Simulation summary

Ta2C (space group No. 164), vacancy-mediated migration of Os, occupying the Ta lattice site, associated with a missing Ta atom by DFT-r2SCAN → m_Os, lowest-energy state 0 μ_B, relaxation volume Ω_rel of the lowest-energy state -6.3 Å^3, minimum Os-C distance in the ground state 2.12 Å
Ir (space group Fm-3m), Os migration by the vacancy mechanism, on Ir's site, paired with a vacancy of Ir by PBEsol on r²SCAN geometries → m_Os at the TS 0 μ_B